r2SCAN + T-matrix and Boltzmann transport gives the Ca(C) defect in 4H-SiC (P6_3mc) (4H polytype, hexagonal (h) C site, charge +2, Ca relaxed off the site, no free-carrier scattering, 1e20 defects/cm³, averaged over directions) (remark: this method missed its lab check on dopants that give free carriers; may not be converged in the phonon mesh; rough, as its electronic state depends on the k-points) a lattice thermal conductivity κ_L at 300 K in the mass-only approximation for defect scattering of 298 W m⁻¹ K⁻¹.